DFT results

Q: What does PBE0-D3(BJ)/SMD//B3LYP-D4 with no outer waters give for the reaction [WF5(OH)] + HF ⇌ [WF6(H2O)] in aqueous solution (remark: not checked against measurements, and ωB97M-V/SMD's mean absolute error on binding constants is 8.1 log units)?
A: The log10 of the equilibrium constant at 25 °C is -5.3.

Task: estimate the r2SCAN-D4/SMD//B3LYP-D4 with no outer waters and a literature proton hydration energy result for the aqueous equilibrium [TiO2Cl(OH)]²⁻ + Cl⁻ + H⁺ ⇌ [TiOCl2(OH)2]²⁻ (remark: not checked against measurements, and ωB97M-V/SMD's mean absolute error on binding constants is 8.1 log units).
Answer: log10 of the equilibrium constant at 25 °C 17.5

Task: estimate the ωB97M-V/C-PCM//B3LYP-D4 with no outer waters and a literature proton hydration energy result for the formation of [TeCl3(OH)(H2O)] and H2O from [TeCl2(OH)2(H2O)], Cl⁻ and H⁺ in aqueous solution (remark: not checked against measurements, and ωB97M-V/SMD's mean absolute error on binding constants is 8.1 log units).
Answer: log10 of the equilibrium constant at 25 °C -3.5

Q: What does r2SCAN-D4/SMD//B3LYP-D4 with 12 explicit outer waters give for [NbO(OH)3(H2O)2](aq) + C4H6O6 ⇌ [Nb(C4H4O6)(OH)3(H2O)](aq) + 2 H2O (ligand, in any protonation state: L-tartrate) (remark: not checked against measurements, and ωB97M-V/SMD's mean absolute error on binding constants is 1.8 log units)?
A: The log10 of the equilibrium constant at 25 °C is 7.0.

Q: What does ωB97M-V/C-PCM//B3LYP-D4 with no outer waters give for the reaction [SbF(OH)2(H2O)] + HF ⇌ [SbF2(OH)(H2O)2] in aqueous solution (remark: not checked against measurements, and ωB97M-V/SMD's mean absolute error on binding constants is 8.1 log units)?
A: The log10 of the equilibrium constant at 25 °C is 5.0.

Q: What does ωB97M-V/C-PCM//B3LYP-D4 with no outer waters give for [Sn(OH)4(H2O)2](aq) + HF(aq) = [SnF(OH)3(H2O)2](aq) + H2O (remark: not checked against measurements, and ωB97M-V/SMD's mean absolute error on binding constants is 8.1 log units)?
A: The log10 of the equilibrium constant at 25 °C is 8.3.

Q: What does ωB97M-V/C-PCM//B3LYP-D4 with no outer waters give for the aqueous equilibrium [Sb(OH)3] + NH2OH ⇌ [Sb(NH2OH)(OH)3] (ligand, in any protonation state: hydroxylamine) (remark: not checked against measurements, and ωB97M-V/SMD's mean absolute error on binding constants is 8.1 log units)?
A: The log10 of the equilibrium constant at 25 °C is -0.9.

Task: estimate the PBE0-D3(BJ)/SMD//B3LYP-D4 with 12 explicit outer waters result for [Ti(OH)4(H2O)2](aq) + HNO2 ⇌ [Ti(NO2)(OH)3(H2O)](aq) + 2 H2O (ligand, in any protonation state: nitrite) (remark: not checked against measurements, and ωB97M-V/SMD's mean absolute error on binding constants is 1.8 log units).
Answer: log10 of the equilibrium constant at 25 °C 6.4